Q: What does optB88-vdW give for Ag2SiTe3 in P2_1/c, #14?
A: The electron band mass is 0.51 m_e.